Computed values

* bare RuO2(110), ordered monolayer of the amine C6H7N (R-NH2 → RNH2*, R = phenyl), 2.55 molecules per nm², 1 per cell: r2SCAN+rVV10 on rev-vdW-DF2 geometries (remark: this kind of calculation missed its lab check; r2SCAN+rVV10's magnetism here may be an artefact; such changes were mostly too negative; without spin, though the layer may be magnetic) work function shift relative to the uncoated surface -1.39 eV
* interstitial Ni in amorphous Hf2Si2O5N2, charge 0, mean over cells: r2SCAN meta-GGA (remark: a learned potential made the glass) Bader charge of Ni in the initial state of the migration 0.17 e, M_tot (initial state of migration) 0.0 μ_B, first-neighbor distance of Ni at the starting point of the migration path 1.89 Å, distortion energy of the amorphous matrix in the initial state of migration 0.55 eV
* amorphous multicomponent oxide with In, Ga and Zn cations in a mole ratio of 10:1:1, O atom (bonded to 4 In; 2.95 Å from the defect) at an O vacancy with one H 2.5 Å away (charge -1; as H on metal; the missing O was bonded to 2 In and 1 Ga; the metals nearest to the vacant site are In at 1.4 Å, Ga at 1.6 Å, In at 2.2 Å, In at 3.2 Å and In at 3.5 Å): r2SCAN meta-GGA (remark: not checked against measurements; a learned potential made the glass; metals trap two of the electrons, and in HSE06 such forms are almost never as stable as charge +1; without the cell's charged background, about 0.2 eV higher per unit of positive charge; with the core hole its sign may differ) O 1s binding energy shift in the initial-state approximation, relative to the O mean in the pristine film 0.47 eV, initial-state chemical shift of the O 1s XPS binding energy from the same atom's defect-free value 0.20 eV
* AlN(0001) with 75% OH and 25% H2O on the top-layer Al sites, C atom (in C2H3O2; bonded to 3 H and C) of reacted acetic acid (split into C2H3O2 (on Al) and H (on O)), coverage 1.00 per nm²: HSE06 ΔSCF on r2SCAN+rVV10 geometries (remark: not checked against measurements; the slab has an unscreened polarization field; the surface is metastable, as it has a lower form; other products may be lower) C 1s CLS vs. the C site with 3 H and one C as bonded neighbors in gas-phase AcOH -1.49 eV
* zinc-blende SiGe, Co incorporated on the Si sublattice (Co_Si), an ordered alloy, charge 0, spin 1/2, about C3v symmetry, nucleus: Si with 4 Ge at 2.40 to 2.41 Å, 3.89 Å from the atom with the most spin, mean of 6 alike: HSE06 hybrid DFT (remark: may be spin-contaminated; the isotropic part lacks core polarization) weakest principal silicon-29 hyperfine coupling 3.41 MHz, intermediate-magnitude principal value of the ²⁹Si hyperfine tensor -5.83 MHz, largest-magnitude principal value of the ²⁹Si hyperfine tensor -7.10 MHz
* one Cs atom on a free-standing pristine PtS2 monolayer with the octahedral 1T structure, where it lands, in a periodic sheet of 48 atoms: HSE06+rVV10 on r2SCAN+rVV10 geometries (remark: the spin state depends on the k-mesh) HOMO energy relative to the vacuum level on the atom's side -3.38 eV, energy of the lowest unoccupied state referenced to the atom-side vacuum level -2.78 eV
* Pb2ZrTiO6 (lead zirconate titanate 50/50) (#160), interstitial Li (Li_i), with the pure elements as reservoirs: rev-vdW-DF2 with HSE06 band edges (remark: a lower state may be missing; not checked against measurements) midgap formation energy -1.24 eV, lowest-formation-energy charge state at midgap 1 e
* interstitial O atom beneath the RuAl(100) surface with Al termination, the most weakly bound atom of an adsorbed layer of 9.8 O atoms/nm² (7 per cell), with the others left on the surface, most stable site up to 2.15 Å deep: r2SCAN+rVV10 on rescaled rev-vdW-DF2 geometries (remark: the same calculation in rev-vdW-DF2 missed its lab check on pure metals; the layer reconstructs the surface, and other reconstructions may be lower; metastable, as a structure with a displaced host atom lies lower) E − E(O on surface) 1.06 eV
* amorphous indium gallium oxide with an atomic In:Ga ratio of 1:1, O atom (bonded to 2 In and 1 Ga; to 1 In and 2 Ga without the defect; 3.84 Å from the defect) at an O vacancy holding one H (charge -1; as H on metal; the missing O was bonded to 3 In and 1 Ga; nearest metals Ga at 1.9 Å, In at 2.4 Å, In at 2.6 Å, In at 2.7 Å and In at 3.1 Å): r2SCAN meta-GGA (remark: such values missed their lab check; a learned potential made the glass; it may ionize in a larger cell; metals trap two of the electrons, and in HSE06 such forms are almost never as stable as charge +1; includes a lasting rearrangement of the glass) oxygen-17 quadrupolar coupling C_Q 4.90 MHz, ηQ 0.44
* Zn4SeS3 (#215), interstitial C (C_i), an ordered alloy: HSE06 hybrid DFT (remark: a lower state may be missing; this method missed its lab check on levels) ZPL position for electron capture by a center of charge +1 1.85 eV, structural relaxation energy after a defect of charge +1 captures an electron 0.55 eV, avg. phonon energy (e⁻ capture at q = +1) 55 meV, lower-bound estimate of the Huang–Rhys parameter S for electron trapping in charge state +1 9.9, classical activation energy for non-radiative electron capture by a centre of charge +1 0.78 eV, free-to-bound emission peak (radiative electron capture, initial q = +1) 1.31 eV
* TiAl3 (titanium trialuminide) (#139), D022 structure, in tension along [100], other stresses relaxed: RPBE (remark: not checked against measurements) engineering tensile strain at peak stress 12.8 %
* rhombohedral AlF3, Bi on Al's site, with the pure elements as reservoirs: HSE06 hybrid DFT (remark: not checked against measurements) midgap formation energy 7.43 eV, lowest-formation-energy charge state at midgap 0.00 e, ΔEf(q = +2) with the Fermi energy at the VBM 3.26 eV, ΔEf(q = +1) with the Fermi energy at the VBM 4.97 eV, ΔEf(q = 0) with the Fermi energy at the VBM 7.43 eV, ΔEf(q = -1) with the Fermi energy at the VBM 16.61 eV
* a-SiO2 (4.1 OH/nm²), surface O atom (bonded to Si, and to Zr of the adsorbate; 0.5 Å below the adsorbate-free surface's top heavy atom; one of 3 alike) beside the adsorbed product of the step O-H* + (O)2Zr(C5H5)(NMe2)* → (O)3Zr(C5H5)* + HNMe2 (earlier: ZrCp(NMe2)3 binds at O-H and loses NMe2 as HNMe2, then the grafted group loses NMe2 as HNMe2 to another O-H), coverage 0.69 per nm²: r2SCAN on r2SCAN+rVV10 geometries (remark: one small patch, and a learned potential made the glass; the surface is metastable, as it has a lower form; the product may have lower forms) Bader charge on O in the ground state -1.46 e, Q_Bader of O (final state, incl. core-hole charge) -0.84 e, spread of the O 1s initial-state shifts across like atoms (highest minus lowest) 0.29 eV
* CeO2 (cerium(IV) oxide) (#225), fluorite-type structure, in shear on (001) along [100], other stresses relaxed: DFT (PBEsol) (remark: the same calculation in r2SCAN missed its lab check; in r2SCAN an instability sets in before the peak) ideal shear strength τ_max (first peak of true stress vs. strain) 17.3 GPa
* monoclinic ZrO2 (P21/c), Cl on O's site next to Y on Zr's site, charge -1, spin 1/2, on the O site with 3 Zr at a mean 2.09 Å, about C1 symmetry, nucleus: Cl with 2 Zr at 2.44 to 2.46 Å, 3 O at 2.62 to 2.75 Å and 1 Y at 2.67 Å, part of the defect, 2.46 Å from the atom with the most spin: HSE06 hybrid DFT (remark: the isotropic part lacks core polarization; in a test radical the isotropic part was over 25% off the all-electron value) isotropic part of the ³⁵Cl hyperfine interaction -2.68 MHz, ³⁵Cl dipolar hyperfine constant T (A∥ = a_iso + 2T) -0.38 MHz
* attack of HF2⁻(aq) that breaks the Y–O bond of Y(OH)2(H2O)-OSi(OH)3 (a cluster representing yttrium silicate), 3 further explicit waters, etchant at 1 mol/L, a path on which the metal first binds the new group: LC-ωPBE-D3(BJ)/SMD//B3LYP-D4 (remark: this method missed its lab check; includes the metal's uptake of water; the metal may hold too few waters; forms with a further bridge, which can be much lower, were left out) ΔG of the product complex vs. separated reactants (25 °C) -84.4 kJ mol⁻¹
* Dy2O3 (Ia-3), Au on Dy's site, on the 24d site with 6 O neighbours at a mean 2.28 Å: DD-RSH-CAM (remark: spin-orbit coupling matters here, and is left out; less sure for a partly filled d or f shell; the host's gap may be too wide) (+/0) CTL above the VBM 2.10 eV, (+/0) CTL below the CBM 4.63 eV, (0/2-) CTL above the VBM 3.66 eV, (0/2-) CTL below the CBM 3.06 eV, (2-/4-) CTL above the VBM 6.23 eV, (2-/4-) CTL below the CBM 0.49 eV
* 2H-MoSe2 (P63/mmc) with F on 6.25% of the Se sites (2.0×10²¹ cm⁻³), bulk layered crystal, periodic array of neutral dopants, at the undoped r2SCAN+rVV10 lattice, site symmetry m, no spin-orbit coupling: TASK on r2SCAN+rVV10 geometries (remark: not checked against measurements; another form is close in energy, and other methods may prefer it; one dopant per cell can't show mixed charge states) number of mobile carriers per dopant in the bands of the host 0.00
* hydroxylated rutile SnO2(110), with 4.7 terminal OH and 4.7 bridging OH per nm², ordered monolayer of the silanetriol C8H20O3Si (O-H* + R-Si(OH)3 → O-Si(OH)2R* + H2O, R = octyl), 4.66 molecules per nm², 2 per cell: BEEF-vdW on rev-vdW-DF2 geometries (remark: not checked against measurements; sensitive to the slab's thickness; the silanes aren't cross-linked) reaction energy per molecule relative to the uncoated surface and gas-phase molecules (negative = favorable) -0.24 eV
* amorphous indium gallium oxide with an atomic In:Ga ratio of 1:2, O vacancy with one H 3.7 Å away (charge 0; as H on metal; the missing O was bonded to 3 Ga; the metals nearest to the vacant site are Ga at 1.7 Å, In at 2.2 Å, In at 2.3 Å, In at 3.0 Å and Ga at 3.4 Å): HSE06 hybrid DFT (remark: not checked against measurements; a learned potential made the glass) energy relative to the average of the two neighboring charge states (positive if this form is never stable) 1.80 eV
* cubic yttrium(III) oxide, Hf–Ge defect pair (Hf_Y–Ge_Y), charge -1, spin 1/2, on the Y site with 6 O at a mean 2.28 Å and the Y site with 6 O at a mean 2.28 Å, about C1 symmetry, nucleus: Hf with 6 O at 1.97 to 2.22 Å, part of the defect, 3.86 Å from the atom with the most spin: PBEsol on HSE06 geometries integrated spin magnetization in the atom's Voronoi volume -0.001 electrons
* polar orthorhombic (Pca21) HfO2 with Sr on 6.25% of the cation sites and compensating vacancies on 3.12% of the O sites, clamped to the polar phase's (111) plane at 0% biaxial strain, in its own lowest orientation, one quasi-random Hf30Sr2O62 cell: DFT (PBEsol) (remark: not checked against measurements) min(apc, bpc, cpc) 5.023 Å, intermediate pseudo-cubic cell parameter 5.094 Å, longest edge of the pseudocubic cell 5.252 Å
* CdI2-type hafnium(IV) sulfide, vanadium incorporated on the Hf sublattice: DD-RSH-CAM (remark: this method missed its lab check) most positive thermodynamically stable charge state 0.00 e
* θ-aluminium oxide, Si–N defect pair (Si_Al–N_O), charge 0, at a 4-fold site of O, Cs symmetry, local vibrational mode: the only one, shared by the defect's N and Si: r2SCAN meta-GGA (remark: its lab check passed, but had no case like this) change in harmonic wavenumber when the defect's silicon-28 atom is replaced by silicon-30 -7.5 cm^-1, harmonic ¹⁴N → ¹⁵N isotope shift for the defect N atom -20.7 cm^-1